Computed values

With r²SCAN, we obtain for HfZr2N4 (Pnma) a D_calc of 8.25 g cm⁻³, an energy relative to the most stable decomposition products of 78 meV per atom and a cohesion energy of 7.02 eV/atom. Calculations on Cu6VWSe8 (F-43m) with r2SCAN+rVV10 yield a D_calc of 6.01 g cm⁻³, an energy relative to the most stable decomposition products of 38 meV per atom and a cohesion energy of 4.14 eV/atom. Calculations on MgNiAl4 (Cmcm) with r²SCAN yield a D_calc of 3.26 g cm⁻³, an energy relative to the most stable decomposition products of 29 meV per atom, a cohesion energy of 3.71 eV/atom and a density of states at the Fermi level of 0.30 per eV per atom. Calculations on Ir8SnNi7La16O48 (P-1, No. 2) with r2SCAN+U yield a D_calc of 8.37 g cm⁻³, an energy relative to the most stable decomposition products of 14 meV per atom and a density of states at the Fermi level of 0.16 per eV per atom. With r²SCAN, we obtain for CuCaGe3 (P2/m, No. 10) a D_calc of 5.55 g cm⁻³, an energy relative to the most stable decomposition products of 61 meV per atom, a cohesion energy of 3.84 eV/atom and a density of states at the Fermi level of 0.27 per eV per atom. Calculations on wurtzite zinc telluride with r²SCAN yield a D_calc of 5.61 g cm⁻³, an energy relative to the most stable decomposition products of 6 meV per atom and a cohesion energy of 2.43 eV/atom. Measurements on ZnTe (F-43m) find a density of 5.65 g/cm³ and a cohesive energy of 2.28 eV per atom (heats of formation). With r2SCAN+rVV10, we obtain for In2Mg3Sr (P6/mmm, No. 191) a D_calc of 4.01 g cm⁻³, an energy relative to the most stable decomposition products of 65 meV per atom, a cohesion energy of 2.36 eV/atom and a density of states at the Fermi level of 0.41 per eV per atom. With r²SCAN, we obtain for CaCrO4·H2O (Pbca, No. 61) a D_calc of 2.84 g cm⁻³, an energy relative to the most stable decomposition products of 8 meV per atom and a cohesion energy of 4.74 eV/atom. When CaCrO4·H2O (Pbca) is measured, the density is 2.79 g/cm³. Calculations on pyrite-type palladium diantimonide with r²SCAN yield a D_calc of 8.37 g cm⁻³, an energy relative to the most stable decomposition products of -41 meV per atom, a cohesion energy of 3.41 eV/atom and a density of states at the Fermi level of 0.29 per eV per atom. In experiments on it, the density is 8.625 g/cm³ (pyrite, 298 K). With r²SCAN, we obtain for ReMnIr6 (P-6m2) a D_calc of 20.52 g cm⁻³, an energy relative to the most stable decomposition products of 12 meV per atom, a cohesion energy of 6.92 eV/atom and a density of states at the Fermi level of 0.69 per eV per atom. Calculations on SnZnCu2Se2S2 (Pmn2_1, No. 31) with r²SCAN yield a D_calc of 5.17 g cm⁻³, an energy relative to the most stable decomposition products of 21 meV per atom and a cohesion energy of 3.44 eV/atom. Calculations on RhAu8 (I4/mmm) with r2SCAN+rVV10 yield a D_calc of 18.44 g cm⁻³, an energy relative to the most stable decomposition products of 56 meV per atom, a cohesion energy of 3.98 eV/atom and a density of states at the Fermi level of 0.50 per eV per atom. Calculations on Ca4Al2Si2O11 (C2) with r²SCAN yield a D_calc of 3.62 g cm⁻³, an energy relative to the most stable decomposition products of 34 meV per atom and a cohesion energy of 6.24 eV/atom. With r2SCAN+rVV10, we obtain for YSb3S6 (P21/m) a D_calc of 4.40 g cm⁻³, an energy relative to the most stable decomposition products of 4 meV per atom and a cohesion energy of 3.94 eV/atom. With r²SCAN, we obtain for YHf3BN3 (Pm-3m) a D_calc of 10.99 g cm⁻³, an energy relative to the most stable decomposition products of 9 meV per atom, a cohesion energy of 7.15 eV/atom and a density of states at the Fermi level of 0.16 per eV per atom. Calculations on La2BiO5 (P21/c) with r²SCAN yield a D_calc of 7.31 g cm⁻³, an energy relative to the most stable decomposition products of 82 meV per atom, a cohesion energy of 5.77 eV/atom and a density of states at the Fermi level of 0.06 per eV per atom. Calculations on Ag3SrAs2 (C2/m, No. 12) with r²SCAN yield a D_calc of 7.22 g cm⁻³, an energy relative to the most stable decomposition products of 29 meV per atom, a cohesion energy of 3.14 eV/atom and a density of states at the Fermi level of 0.22 per eV per atom. With r2SCAN+U, we obtain for NaMn6(P3O10)(P2O7)2 (P21/m) a D_calc of 3.52 g cm⁻³ and an energy relative to the most stable decomposition products of -3 meV per atom. Calculations on Pd2AgAl (Fm-3m) with r²SCAN yield a D_calc of 9.57 g cm⁻³, an energy relative to the most stable decomposition products of 113 meV per atom, a cohesion energy of 4.17 eV/atom and a density of states at the Fermi level of 0.36 per eV per atom. With r²SCAN, we obtain for InCdAg3 (P2_1/m, No. 11) a D_calc of 9.68 g cm⁻³, an energy relative to the most stable decomposition products of 8 meV per atom, a cohesion energy of 2.47 eV/atom and a density of states at the Fermi level of 0.27 per eV per atom. Calculations on GaSmCa (Pnma, No. 62) with r²SCAN yield a D_calc of 5.33 g cm⁻³, an energy relative to the most stable decomposition products of -26 meV per atom and a density of states at the Fermi level of 0.10 per eV per atom. Calculations on ZrSrN2 (R-3m, No. 166) with r²SCAN yield a D_calc of 5.89 g cm⁻³ and a cohesion energy of 5.83 eV/atom. Calculations on Mg8LuSb7F40 (P1, No. 1) (spin-unpolarized) with r²SCAN yield a D_calc of 4.32 g cm⁻³ and a cohesion energy of 4.42 eV/atom. With r2SCAN+U, we obtain for Ni3Na2O5 (P-1, No. 2) a D_calc of 5.24 g cm⁻³ and an energy relative to the most stable decomposition products of 11 meV per atom.